Calculated properties

Hf0.5Zr0.5O2 (polar orthorhombic, Pca2_1) co-doped with Y on 6.25% and Sc on 6.25% of cation sites, with charge-compensating vacancies on 3.12% of the O sublattice, stress-free, one quasi-random Hf14Zr14Y2Sc2O62 cell, uniform polarization reversal with oxygen crossing the cation planes, through Pbcm; r²SCAN (remark: the same calculation in r2SCAN+rVV10 missed its lab check; the polar phase is strongly distorted; real films switch at far lower fields); homogeneous-switching coercive field from the path's steepest slope, forward 24.6 MV/cm; intrinsic coercive field from the maximum slope of the switching path, backward 24.3 MV/cm